Calculated properties

- AuCo₂Ti₃ [P4/mmm]: DFT (r2SCAN) Ti–Co nearest-neighbor distance 2.56 Å, Ti–Au nearest-neighbor distance 2.87 Å
- AlBaS₄Sb [P2₁/m]: r2SCAN+rVV10 calculated hydrostatic deformation potential of the lowest direct gap (dE/d ln V) 0.76 eV, modulus of hydrostatic compression 17.9 GPa
- Ni(SCN)2 [C2/m]: r2SCAN+rVV10 effective electron mass in the b direction 1.3 m0, effective electron mass at 2° to the a* axis 13 m0, electron effective mass along a direction 2° from [001] 44 m0
- Pd₆PtRh [P4/mmm]: DFT (r2SCAN) DOS(EF) 1.24 per eV per atom
- Au2GaBi [C2/m]: DFT (r2SCAN) ρ × λ (worst axis) 9.98 ×10⁻¹⁶ Ω m²
- AuCoF₅ [C2/c]: r2SCAN+U Néel temperature 22 K, mean-field critical temperature 38 K, Weiss temperature -25 K, total magnon bandwidth W_mag 7.3 meV, maximum spin wave speed c_max 3.2 km s⁻¹, minimum spin-wave velocity 1.2 km s⁻¹
- Al₄CrRh₅ [P4/mmm]: DFT (r2SCAN) mean net atomic charge of Cr from Bader analysis 0.87 e, mean net atomic charge of Rh from Bader analysis -1.85 e, mean net atomic charge of Al from Bader analysis 2.10 e
- Rh₇Si₆Ti₄ [Im3̄m]: DFT (r2SCAN) modulus of rigidity (G) 99.1 GPa, elastic modulus 256 GPa, Poisson ratio 0.29, volumetric mass density 7.46 g/cc, modulus of hydrostatic compression 208 GPa, A^U 0.01